Computed values

1. La2ZnSi (P21/m), (010) surface, 8.2 Å film: DFT-HSE06 work function 2.54 eV
2. WU2 (#139), (100) surface, thickness t = 8.5 Å: DFT-HSE06 work function 3.18 eV
3. Zr4RuRh (P4/mmm), (110) surface, 4.6 Å film: DFT-HSE06 work function 3.76 eV
4. Ru3Ti5 (#123), (110) surface, thickness t = 10.8 Å: SOGGA work function 4.34 eV
5. Sc2TeSe (#194), (11-20) surface, thickness t = 3.9 Å: DFT-PBEsol work function 3.88 eV
6. Au3Ni4 (#139), (100) surface, thickness t = 5.5 Å: BEEF-vdW work function 5.01 eV
7. Ag2CrO2 (P-3m1), (10-10) surface, 5.0 Å film: r²SCAN+SOC work function 4.73 eV
8. RhMg2Sr (#63), (001) surface, thickness t = 12.0 Å: DFT-HSE06 work function 3.25 eV
9. AlCo2Si (#123), (110) surface, thickness t = 11.4 Å: DFT-PBEsol work function 4.96 eV
10. Cu2V (#139), (110) surface, thickness t = 8.8 Å: AM05 work function 3.95 eV
11. Ca8RhAg2 (C2/m), (110) surface, 10.0 Å film: DFT-PBEsol work function 2.74 eV
12. InAgAuPd (#119), (100) surface, thickness t = 10.4 Å: rVV10 work function 4.66 eV